Computed values

Calculations on MoRh4Pt3 (space group I4/mmm) with r2SCAN yield a states at the Fermi level per eV per atom of its element (Mo 4d) of 0.63, a states at the Fermi level per eV per atom of its element (Rh 4d) of 1.01 and a states at the Fermi level per eV per atom of its element (Pt 5d) of 0.67.

Calculations on ZrMn4B2 (space group Cmmm) with r2SCAN yield a states at the Fermi level per eV per atom of its element (Zr 4d) of 0.29, a states at the Fermi level per eV per atom of its element (Mn 3d) of 0.49 and a states at the Fermi level per eV per atom of its element (B 2p) of 0.12.

With r2SCAN, we obtain for Ta2RhAu (space group P4mm) a states at the Fermi level per eV per atom of its element (Ta 5d) of 0.56, a states at the Fermi level per eV per atom of its element (Rh 4d) of 0.40 and a states at the Fermi level per eV per atom of its element (Au 5d) of 0.070.

Calculations on Ca5PtAg4 (space group P4/mmm) with r2SCAN yield a states at the Fermi level per eV per atom of its element (Ca 3d) of 0.69, a states at the Fermi level per eV per atom of its element (Pt 5d) of 0.10 and a states at the Fermi level per eV per atom of its element (Ag 4d) of 0.028.

Calculations on La6GeTe5 (space group C2/m) with r2SCAN+rVV10 yield a states at the Fermi level per eV per atom of its element (La 5d) of 0.78, a states at the Fermi level per eV per atom of its element (La 4f) of 0.14, a states at the Fermi level per eV per atom of its element (Ge 4s) of 0.002, a states at the Fermi level per eV per atom of its element (Ge 4p) of 0.097, a states at the Fermi level per eV per atom of its element (Te 5s) of 0.003 and a states at the Fermi level per eV per atom of its element (Te 5p) of 0.064.

Calculations on Ti2Al4C5 (space group R-3m) with r2SCAN yield a states at the Fermi level per eV per atom of its element (Ti 3d) of 0.31, a states at the Fermi level per eV per atom of its element (Al 3p) of 0.016 and a states at the Fermi level per eV per atom of its element (C 2p) of 0.24.

Calculations on Sc2Pt4GaAl (space group P-3m1) with r2SCAN yield a states at the Fermi level per eV per atom of its element (Sc 3d) of 0.78, a states at the Fermi level per eV per atom of its element (Pt 5d) of 0.21, a states at the Fermi level per eV per atom of its element (Ga 4s) of 0.039, a states at the Fermi level per eV per atom of its element (Ga 4p) of 0.81 and a states at the Fermi level per eV per atom of its element (Al 3p) of 0.87.

With r2SCAN+rVV10, we obtain for Ba5Hg2Sb4O2 (space group C2/m) a states at the Fermi level per eV per atom of its element (Ba 5d) of 0.041, a states at the Fermi level per eV per atom of its element (Hg 5d) of 0.009, a states at the Fermi level per eV per atom of its element (Sb 5s) of 0.003, a states at the Fermi level per eV per atom of its element (Sb 5p) of 0.15 and a states at the Fermi level per eV per atom of its element (O 2p) of 0.014.

With r2SCAN, we obtain for La5CoPb3 (space group P6_3/mcm) a states at the Fermi level per eV per atom of its element (La 5d) of 0.47, a states at the Fermi level per eV per atom of its element (La 4f) of 0.063, a states at the Fermi level per eV per atom of its element (Co 3d) of 0.48, a states at the Fermi level per eV per atom of its element (Pb 6s) of 0.007 and a states at the Fermi level per eV per atom of its element (Pb 6p) of 0.28.

Calculations on V2B (space group I4/mcm) with r2SCAN yield a states at the Fermi level per eV per atom of its element (V 3d) of 0.78 and a states at the Fermi level per eV per atom of its element (B 2p) of 0.058.

With r2SCAN, we obtain for Ca3Ag3Zn2 (space group Cmcm) a states at the Fermi level per eV per atom of its element (Ca 3d) of 0.45, a states at the Fermi level per eV per atom of its element (Ag 4d) of 0.028 and a states at the Fermi level per eV per atom of its element (Zn 3d) of 0.004.

Calculations on Nb3S5 (space group P1) with r2SCAN yield a states at the Fermi level per eV per atom of its element (Nb 4d) of 0.17 and a states at the Fermi level per eV per atom of its element (S 3p) of 0.028.

With r2SCAN, we obtain for CaPdAs (space group P6_3/mmc) a states at the Fermi level per eV per atom of its element (Ca 3d) of 0.36, a states at the Fermi level per eV per atom of its element (Pd 4d) of 0.72, a states at the Fermi level per eV per atom of its element (As 4s) of 0.018 and a states at the Fermi level per eV per atom of its element (As 4p) of 1.12.

Calculations on HfZrTiNi3PdAs4 (space group Pm) with r2SCAN yield a states at the Fermi level per eV per atom of its element (As 4p) of 0.065.

With r2SCAN, we obtain for Ag2Zn3Al2 (space group C2/m) a states at the Fermi level per eV per atom of its element (Ag 4d) of 0.061, a states at the Fermi level per eV per atom of its element (Zn 3d) of 0.007 and a states at the Fermi level per eV per atom of its element (Al 3p) of 0.26.

With r2SCAN, we obtain for La5Pt4Au (space group Immm) a states at the Fermi level per eV per atom of its element (La 5d) of 0.53, a states at the Fermi level per eV per atom of its element (La 4f) of 0.078, a states at the Fermi level per eV per atom of its element (Pt 5d) of 0.054 and a states at the Fermi level per eV per atom of its element (Au 5d) of 0.025.